DFT results

r²SCAN predicts that Cd substituting for Mg (next to 3 Ca, 1 Mg and 12 Zn) in CaMg3Zn8 in Cm (1 in 9) has a density of states within about 0.4 eV of the Fermi energy of 0.284 states/eV per atom.

GGA-PBEsol gives Au_Ag in Ba4Rh2Ag in I-42d (1 out of 4) a density of states within about 0.4 eV of the Fermi energy of 0.485 states/eV per atom.

rMS-RPBEl gives YScAsTe in Cm a density of states within about 0.4 eV of the Fermi energy of 0.415 states/eV per atom.

GGA-PBEsol gives Au_As^× in SrAuAs in P-6m2 (24-atom supercell) a density of states within about 0.4 eV of the Fermi energy of 0.293 states/eV per atom.